First-principles data

- SrMg2InGe (I4mm), Ca substituting for Mg, 1 in 10: MACE-MPA-0 (machine-learned potential) substitution energy E$_{sub}$ 0.07 eV
- titanium zinc nitride (Ti$_3$Zn$_3$N) (Fd$\bar{3}$m), Mo substituting for Ti (Mo$_{\mathrm{Ti}}$), 1 in 12: DFT-HSE06 substitution energy E$_{sub}$ 0.83 eV
- intermetallic K$_8$Na$_3$Tl$_{13}$ (R$\bar{3}$m), Sr substituting for K (Sr$_{\mathrm{K}}$) (12-fold site), 1 in 8: rMS-RPBEl (remark: doubtful: it includes the strain energy of another functional's geometry) substitution energy E$_{sub}$ -0.44 eV
- Ca$_2$Fe$_2$Ge$_2$N (C2/m), O substituting for N (O$_{\mathrm{N}}$), 1 in 4: r²SCAN+rVV10 (remark: doubtful: it includes the strain energy of another functional's geometry) substitution energy E$_{sub}$ -3.48 eV
- ScSi$_2$NbO$_8$ (I$\bar{4}$), Bi substituting for Si (Bi$_{\mathrm{Si}}$) (site 2 of 2), 1 in 4: DFT-r2SCAN substitution energy E$_{sub}$ 7.08 eV
- Ag$_2$HgGeTe$_4$ (I$\bar{4}$), Al substituting for Hg (Al$_{\mathrm{Hg}}$), 1 in 4: BEEF-vdW (remark: doubtful: it includes the strain energy of another functional's geometry) substitution energy E$_{sub}$ -0.69 eV
- plutonium osmium boride (PuOsB$_2$) (Pnma), W substituting for Pu (W$_{\mathrm{Pu}}$), 1 in 8: DFT-PBEsol substitution energy E$_{sub}$ 2.24 eV
- intermetallic Ag$_3$Sn (I4/mmm), Zn substituting for Ag (Zn$_{\mathrm{Ag}}$) (site 1 of 2), 1 in 24: DFT (LDA) (remark: doubtful: it includes the strain energy of another functional's geometry) substitution energy E$_{sub}$ 0.30 eV
- ScGe$_2$TaO$_8$ (I$\bar{4}$m2), N substituting for O (N$_{\mathrm{O}}$) (site 1 of 2), 1 in 32: WC (remark: doubtful: it includes the strain energy of another functional's geometry) substitution energy E$_{sub}$ 4.51 eV
- hexagonal perovskite barium nickelate, point defect Mg_Ni, substitution level 1/6: DFT-r2SCAN substitution energy E$_{sub}$ -0.15 eV
- intermetallic La$_5$Rh$_2$Bi (Fmmm), Pb substituting for Bi (Pb$_{\mathrm{Bi}}$), 1 in 4: DFT-PBEsol substitution energy E$_{sub}$ 0.61 eV
- Mn2CoSi (Pmmm), Sb substituting for Si, 1 in 8: MACE-MPA-0 (machine-learned potential) substitution energy E$_{sub}$ 2.25 eV
- C15 NbCr2 (Fd-3m), Au substituting for Nb, 1 in 8: DFT-PBEsol substitution energy E$_{sub}$ 0.58 eV
- zirconium iridium boride (Zr$_2$Ir$_6$B) (P4/mmm), Sc substituting for Zr (Sc$_{\mathrm{Zr}}$), 1 in 8: PET-MAD-S 1.6 (machine-learned potential) substitution energy E$_{sub}$ 0.01 eV
- hafnium molybdenum platinum silicide (Hf$_2$MoPtSi$_2$) (Pmn2$_1$), vanadium substituting for Hf (9-fold site), 1 in 8: DFT-PBEsol substitution energy E$_{sub}$ 1.35 eV
- SrCu2O3 (Pmmn), H substituting for O (6-fold site), 1 in 24: MACE-MPA-0 (machine-learned potential) substitution energy E$_{sub}$ 2.40 eV
- niobium nickel antimonide (Nb$_3$Ni$_5$Sb$_5$) (C2), Mo substituting for Nb (Mo$_{\mathrm{Nb}}$) (site 1 of 2), 1 in 6: BLYP (remark: doubtful: it includes the strain energy of another functional's geometry) substitution energy E$_{sub}$ 1.51 eV
- intermetallic MoMnFeAl (P4mm), Ti substituting for Mn (Ti$_{\mathrm{Mn}}$), 1 in 8: DFT-HSE06 substitution energy E$_{sub}$ -0.24 eV
- indium gallium selenide (In$_3$GaSe$_4$) (Cm), Ge substituting for In (Ge$_{\mathrm{In}}$) (site 3 of 3), 1 in 12: rVV10 (remark: doubtful: it relaxed to a cell whose proportions differ from the given one's by over 8%) substitution energy E$_{sub}$ 1.05 eV
- B2 IrAl (Pm$\bar{3}$m), Mg substituting for Al (Mg$_{\mathrm{Al}}$), 1 in 16: AM05 (remark: doubtful: it includes the strain energy of another functional's geometry) substitution energy E$_{sub}$ 0.43 eV
- FeSeO3F (P21/c), N substituting for O (site 1 of 3), 1 in 24: DFT-r2SCAN (remark: not the ground state) substitution energy E$_{sub}$ 4.18 eV
- magnesium palladium telluride (MgPd$_5$Te) (P4/mmm), Se substituting for Te (Se$_{\mathrm{Te}}$), 1 in 4: SevenNet-l3i5 (machine-learned potential) substitution energy E$_{sub}$ 0.33 eV
- intermetallic La$_8$Rh$_5$Co (I$\bar{4}$), Pd substituting for Rh (Pd$_{\mathrm{Rh}}$) (site 1 of 2), 1 in 10: DFT-r2SCAN substitution energy E$_{sub}$ -0.19 eV
- intermetallic Rh$_7$Sn (Fm$\bar{3}$m), Si substituting for Sn (Si$_{\mathrm{Sn}}$), 1 in 4: SevenNet-l3i5 (machine-learned potential) substitution energy E$_{sub}$ -0.80 eV